DFT results

| Formula | Symmetry | System | Theory | Remark | Formation energy [eV/atom] |
|---|---|---|---|---|---|
| CaIn2O6Sn | R3, #146 | - | DFT-PBEsol | - | -1.97 |
| N2NbV | Pmm2, #25 | 3/3 SL | PET-MAD-S 1.6 (machine-learned potential) | - | -1.31 |
| B2Rh2Y | Fddd, #70 | - | OFR2 | doubtful: it includes the strain energy of another functional's geometry | -0.73 |
| Ag2HgS2SiTe2 | Fmm2, #42 | - | DFT (r2SCAN) | - | -0.26 |
| Ge3Se2Sn3Te4 | C2/m, #12 | - | DFT-PBEsol | - | -0.22 |
| FLiO3Te | C2/m, #12 | - | MS-B86bl | doubtful: it includes the strain energy of another functional's geometry | -1.22 |
| C2ScTe2Y3 | P3m1, #156 | - | optB88-vdW | - | -1.01 |
| PbWO3 | Pm-3m | - | DFT (LDA) | - | -1.89 |
| BaSiTeO6 | P-6c2 | - | SevenNet-l3i5 (machine-learned potential) | - | -2.10 |
| Ga3P2Sb | Cm, #8 | - | r2SCAN+SOC | - | -0.35 |
| Ag2Cu3 | C2/m | - | r2SCAN+rVV10 | - | 0.12 |
| CsScTe2 | Ama2, #40 | - | DFT-PBEsol | - | -1.11 |
| Cd3Al3Sb2AsSe3 | Cm | - | DFT (r2SCAN) | - | -0.59 |
| Sc2In3N5 | Imm2 | - | DFT-PBEsol | - | -0.67 |
| 2H-ScCuO2 | P63/mmc | - | MACE-MPA-0 (machine-learned potential) | - | -2.51 |
| AsMg4P2Rb | P4/mmm, #123 | - | AM05 | - | -0.59 |